{"compound": "rutile SnO2", "space_group": "P42/mnm", "system": "Tc on Sn's site, net spin 1 μB at charge +2 and 2 μB at charge +1", "method": "HISS", "remark": "such barriers missed their lab check, and real ones can be far lower", "classical capture barrier from the configuration-coordinate curves (electron capture at charge +2) [eV]": 1.37, "Marcus capture barrier (electron capture at charge +2) [eV]": 1.30, "classical capture barrier from the configuration-coordinate curves (hole capture at charge +1) [eV]": 0.00, "Marcus capture barrier (hole capture at charge +1) [eV]": 0.00}
{"compound": "hexagonal GaN", "system": "pair made of indium replacing gallium and interstitial fluorine, charge 0, spin 1/2, about C1 symmetry, nucleus: Ga with 4 N at 1.93 to 1.95 Å, 4.54 Å from the atom with the most spin", "method": "DD-PBE0 on HSE06 geometries", "remark": "this charge is never the stable one", "quadrupole coupling eQVzz/h of ⁶⁹Ga [MHz]": 3.91, "net spin on the atom (in its Voronoi cell) [electrons]": 0.005}
{"compound": "the reaction SiH2Cl2* → SiH2Cl* + Cl* on Co/Si-terminated CoSi(100) precovered with 1.9 (EtCp) per nm²", "system": "1.56 nm² cell", "method": "RPBE//rev-vdW-DF2", "remark": "it may split as it lands; the barrier may be too high, as the path starts above the reactants' lowest state", "activation barrier from the adsorbed reactant [eV]": 0.45}
{"compound": "a-In-Sn-Zn-O (In:Sn:Zn = 4:1:1) containing an H_i defect", "system": "charge -1, H coordinated by 2 In (1.85 Å, 2.27 Å), nearest-neighbour O of H at 2.66 Å", "method": "DFT-r2SCAN", "remark": "a learned potential made the glass; this method's wavenumbers just missed their lab check", "highest harmonic wavenumber of H [cm-1]": 1411, "Bader charge of H [e]": -0.45}
{"compound": "wurtzite AlN", "space_group": "P63mc", "system": "C on N's site next to Ge on Al's site, charge +1, spin 1/2, about Cs symmetry, nucleus: Al with 3 N at 1.87 to 1.91 Å and 1 C at 1.97 Å, 1.97 Å from the atom with the most spin, mean of 2 alike", "method": "r2SCAN on HSE06 geometries", "remark": "the isotropic part lacks core polarization", "isotropic ²⁷Al hyperfine coupling a [MHz]": -18.5, "axial ²⁷Al hyperfine coupling b (A∥ = a + 2b) [MHz]": 3.29}
{"compound": "amorphous multicomponent oxide with In, Ga and Zn cations in a mole ratio of 2:1:1", "system": "9 non-hydroxyl O atoms (those within 4 Å of the defect) at interstitial H (charge -1; as a hydroxyl; nearest metals Zn at 2.4 Å, Zn at 2.4 Å, Ga at 2.8 Å, In at 2.9 Å and Ga at 3.0 Å)", "method": "DFT-r2SCAN", "remark": "not checked against measurements; a learned potential made the glass; it may ionize in a larger cell; metals trap two of the electrons, and in HSE06 such forms are almost never as stable as charge +1; without the cell's charged background, about 0.2 eV higher per unit of positive charge", "mean initial-state O 1s binding-energy shift (relative to the same atoms without the defect) [eV]": -0.12}
{"compound": "tetragonal SrTiO3", "space_group": "I4/mcm", "system": "osmium replacing titanium, charge +3, spin 1/2, about C1 symmetry, nucleus: O with 1 Os at 1.89 Å, 1 Ti at 2.12 Å and 2 Sr at 2.76 to 2.82 Å, 1.89 Å from the atom with the most spin, mean of 2 alike", "method": "DD-PBE0 on HSE06 geometries", "remark": "some of the distortion may be the host's own", "isotropic ¹⁷O hyperfine coupling a [MHz]": -4.53, "axial ¹⁷O hyperfine coupling b (A∥ = a + 2b) [MHz]": -15.4, "quadrupole coupling eQVzz/h of ¹⁷O [MHz]": -3.40, "net spin on the atom (in its Voronoi cell) [electrons]": 0.098}
{"compound": "amorphous multicomponent oxide with In, Ga and Zn cations in a mole ratio of 2:1:3", "system": "O atom (bonded to 2 In and 3 Zn; to 1 In and 3 Zn without the defect; 3.54 Å from the defect) at an O vacancy holding one H (charge +1; as H on metal; the missing O was bonded to 1 Ga and 3 Zn; nearest metals Zn at 1.8 Å, Zn at 2.0 Å, Zn at 2.3 Å, Ga at 2.9 Å and Zn at 3.4 Å)", "method": "HSE06 on r2SCAN geometries", "remark": "such values missed their lab check; a learned potential made the glass", "quadrupole coupling C_Q of ¹⁷O [MHz]": 1.68}
{"compound": "HfZrO4", "space_group": "Pc", "system": "vacancy of O next to interstitial H, on the O site with 2 Hf + 1 Zr neighbours at a mean 2.11 Å, net spin 0 μB at charge +3 and 1 μB at charge +2", "method": "DFT-HSE06", "remark": "one charge is never the lowest (negative U); the pair isn't bound at some charges; such values missed their lab check", "emission width at 0 K (electron capture at charge +3) [eV]": 0.48}
{"compound": "hexagonal La2O3", "space_group": "P-3m1", "system": "pair made of nitrogen replacing oxygen and nitrogen replacing oxygen, charge +3, spin 1/2, on the O site with 4 La at a mean 2.39 Å and the O site with 4 La at a mean 2.39 Å, about Ci symmetry, nucleus: La with 6 O at 2.35 to 3.04 Å and 2 N at 2.58 to 2.61 Å, 2.58 Å from the atom with the most spin, mean of 2 alike", "method": "DFT-HSE06", "net spin on the atom (in its Voronoi cell) [electrons]": 0.035, "net p spin on the atom (in its PAW sphere) [electrons]": 0.002, "net d spin on the atom (in its PAW sphere) [electrons]": 0.014, "net f spin on the atom (in its PAW sphere) [electrons]": 0.011}
{"compound": "the reactant complex of the gas-phase oxidative addition Ru(Me-amd)2(CO) + SiH2Cl2 → RuH(Me-amd)2(SiHCl2)(CO)", "system": "singlet; Me-amd: N,N'-dimethylacetamidinate", "method": "ωB97M-V//ωB97X-D3(BJ)", "remark": "not checked against measurements", "enthalpy at 298 K relative to the separated reactants [kJ/mol]": -89.1}
{"compound": "cubic diamond (C)", "system": "pair made of substitutional magnesium and a carbon interstitial, charge -1, spin 1/2, about Cs symmetry, nucleus: C with 4 C at 1.46 to 1.59 Å, 2.22 Å from the atom with the most spin, mean of 2 alike", "method": "PBEsol on HSE06 geometries", "isotropic ¹³C hyperfine coupling a [MHz]": 63.9, "axial ¹³C hyperfine coupling b (A∥ = a + 2b) [MHz]": 5.50, "net spin on the atom (in its Voronoi cell) [electrons]": 0.042}
{"compound": "W", "space_group": "Im-3m", "system": "adsorbed atomic O on the (110) surface, unreconstructed, with the step along [1-11], on the vicinal (5 4 -1) surface with terraces 11.6 Å wide, one O per 8.2 Å of step, with O at the step, bonded to 2 W of the step's edge", "method": "r2SCAN+rVV10 on rescaled PBEsol geometries", "remark": "not checked against measurements", "energy relative to its best terrace site [eV]": -0.34}
{"compound": "BP (F-43m) with Ge on 1.56% of the B sites (6.7×10²⁰ cm⁻³)", "system": "periodic array of neutral dopants, at the undoped r2SCAN lattice, no spin-orbit coupling", "method": "DFT-r2SCAN", "remark": "not checked against measurements", "band velocity relative to the undoped band's (corrected for the array's band folding, at the Fermi surface)": 1, "spectral weight kept by the unfolded band (at the Fermi surface) [%]": 88, "share of the band on Ge (at the Fermi surface) [%]": 4.1, "share of the band on the replaced atom before doping (at the Fermi surface) [%]": 0.6}
{"compound": "reaction CNH* → NH* + C* on D023-ZrAl3(110)", "method": "non-spin-polarized r2SCAN+rVV10//rev-vdW-DF2 in VASP", "remark": "the same calculation in rev-vdW-DF2 missed its lab check; these minima needn't be the lowest", "forward barrier from the local minimum just before the transition state [eV]": 0.508, "reverse barrier from the local minimum just after the transition state [eV]": 0.950}
{"compound": "RuAl(110), Al/Ru-terminated: CO* → C* + O*", "method": "optB88-vdW//rev-vdW-DF2", "remark": "not checked against measurements", "reaction energy (each species adsorbed separately) [eV]": 0.01}
{"compound": "amorphous multicomponent oxide with In, Ga and Zn cations in a mole ratio of 1:1:2", "system": "O atom (bonded to 1 Ga and 3 Zn; 3.78 Å from the defect) at interstitial H (charge -1; as a hydroxyl; nearest metals Zn at 2.5 Å, Zn at 2.5 Å, Zn at 2.7 Å, Ga at 2.8 Å and In at 3.1 Å)", "method": "DFT-r2SCAN", "remark": "not checked against measurements; a learned potential made the glass; it may ionize in a larger cell; metals trap two of the electrons, and in HSE06 such forms are almost never as stable as charge +1; includes a lasting rearrangement of the glass; without the cell's charged background, about 0.2 eV higher per unit of positive charge; with the core hole its sign may differ", "initial-state O 1s binding-energy shift (relative to its element's mean in the defect-free film) [eV]": 0.40, "initial-state O 1s binding-energy shift (relative to the same atom without the defect) [eV]": -0.14}
{"compound": "rearranged form of bare monoclinic HfO2(001)", "system": "one impact of a neutral 25 eV Ar atom, incident along the normal, aimed at a point 0.1 Å from the highest Hf atom, on a line that passes 1.72 Å from O at the top and 0.10 Å from Hf 0.9 Å below the top, slab at 0 K", "method": "r2SCAN molecular dynamics", "remark": "not checked against measurements; one trajectory, not a mean", "kinetic energy of the reflected Ar [eV]": 12.15, "share of its energy that the reflected Ar keeps [%]": 48.6, "exit angle of the reflected Ar (from the normal) [degrees]": 30, "scattering angle of the reflected Ar (from its incident direction) [degrees]": 150}
{"compound": "Ta", "space_group": "Im-3m", "system": "randomly distributed substitutional Sb on Ta sites, defect-to-lattice-site ratio 3.0:100", "method": "r2SCAN on PBEsol geometries", "density of states at the Fermi level [states/(eV atom)]": 1.1}
{"compound": "zircon-type HfSiO4", "system": "interstitial cobalt, at the lowest point of the migration energy curve", "method": "DFT-HSE06", "remark": "a rival form or path lies close; the supercell may bias an open shell's anisotropy; not checked against measurements", "lowest principal value of the elastic dipole (positive if it expands the crystal) (charge 0) [eV]": 5.3, "middle principal value of the elastic dipole (positive if it expands the crystal) (charge 0) [eV]": 8.8, "highest principal value of the elastic dipole (positive if it expands the crystal) (charge 0) [eV]": 15.8}
{"compound": "bare NiAl(110)", "system": "ordered monolayer of the phosphonic acid C2H7O3P (R-PO(OH)2 → RPO3H* + ½ H2, R = ethyl), 3.46 molecules per nm², 2 per cell", "method": "optB88-vdW on rev-vdW-DF2 geometries", "remark": "not checked against measurements", "reaction energy per molecule (from the uncoated surface and the gas, negative if favourable) [eV]": -2.64}
{"compound": "layered hexagonal AlN co-doped with 8.33 cat% Zn and 8.33 cat% Zr, held flat", "system": "in-plane cell vectors of the wurtzite phase's (0001) plane scaled by 0% biaxial strain, one special quasi-random Al40Zn4Zr4N48 cell", "method": "DFT-PBEsol", "remark": "not checked against measurements", "energy relative to the wurtzite film [meV per formula unit]": 320.8}
{"compound": "amorphous indium gallium oxide with an atomic In:Ga ratio of 1:5", "system": "O atom (neighbours Ga at 1.82 Å (which has 4 O), Ga at 1.88 Å (4 O), Ga at 2.04 Å (4 O); 2.3 Å from the defect) at an O vacancy (charge 0; the missing O was bonded to 3 Ga; nearest metals Ga at 1.5 Å, Ga at 1.6 Å, Ga at 2.2 Å, Ga at 3.5 Å and Ga at 3.9 Å), broadening of 1 eV, energy axis shifted so the ZnO peak matches experiment", "method": "r2SCAN with half a core hole", "remark": "such values missed their lab check; a learned potential made the glass", "onset of the O K-edge absorption (where the cross-section reaches 0.25 Mb) [eV]": 532.55, "centroid of the O K-edge absorption (over 528 to 548 eV) [eV]": 539.03, "peak energy of the O K-edge absorption (1st of 3 peaks) [eV]": 536.0, "peak energy of the O K-edge absorption (2nd of 3 peaks) [eV]": 539.6, "peak energy of the O K-edge absorption (3rd of 3 peaks) [eV]": 544.9}
{"compound": "c-BN", "system": "pair made of carbon replacing nitrogen and carbon replacing nitrogen, charge 0, atom: N with 4 B at 1.57 to 1.60 Å, 2.6 Å from the defect", "method": "PBEsol ΔSCF on r2SCAN geometries", "remark": "such values missed their lab check; less sure, as charge may have moved towards the hole", "core-level N 1s binding-energy shift (relative to the perfect crystal) [eV]": 0.03}